Within r2SCAN, vacancy-compensated Mg-doped Pca2₁ ZrO2, Mg on 6.25% of cation sites and vacancies on 3.12% of O sites (biaxially strained (0%) (001) film, single Zr30Mg2O62 SQS, coherent polarization reversal through the tetragonal structure) (remark: not checked against measurements; the polar phase is strongly distorted) is found to have an energy of the reversed state relative to the start, with the dopants left in place of 1.4 meV per formula unit and a spontaneous polarization (half the charge switched along c) of 42.2 μC/cm².
vacancy-compensated Be-doped Pca2₁ Hf0.5Zr0.5O2, Be on 3.12% of cation sites and vacancies on 1.56% of O sites ((001) film, 0% biaxial strain, Zr16Hf15BeO63 SQS cell, homogeneous polarization switching with polar and spacer layers interchanged) was studied in PBEsol (remark: not checked against measurements), where its energy of the reversed state relative to the start, with the dopants left in place equals 5.4 meV per formula unit and its spontaneous polarization (half the charge switched along c) equals 47.9 μC/cm².
vacancy-compensated Lu-doped Pca2₁ Hf0.5Zr0.5O2, Lu on 6.25% of cation sites and vacancies on 1.56% of O sites (biaxially strained (+2%) (001) film, single Hf15Zr15Lu2O63 SQS, coherent polarization reversal through the tetragonal structure) was studied in r2SCAN (remark: not checked against measurements; the tetragonal structure is no minimum here, so the path may pass by others), where its energy of the reversed state relative to the start, with the dopants left in place equals 9.8 meV per formula unit and its spontaneous polarization (half the charge switched along c) equals 40.1 μC/cm².
Within LDA, ZrO2:Ce (Pca2₁, Ce on 12.5% of cation sites) (biaxially strained (+2%) (111) film, single Zr28Ce4O64 SQS, coherent polarization reversal through the tetragonal structure) (remark: not checked against measurements) is found to have an energy of the reversed state relative to the start, with the dopants left in place of -2.6 meV per formula unit and a spontaneous polarization (half the charge switched along c) of 44.0 μC/cm².
Within PBEsol, polar orthorhombic (Pca21) Hf0.5Zr0.5O2 with La on 3.12% of the cation sites and F on 1.56% of the anion sites (stress-free, one quasi-random Zr16Hf15LaO63F cell, uniform polarization reversal with the polar and spacer layers swapping roles) (remark: not checked against measurements) is found to have an energy of the reversed state relative to the start, with the dopants left in place of 14.9 meV per formula unit and a spontaneous polarization (half the charge switched along c) of 52.1 μC/cm².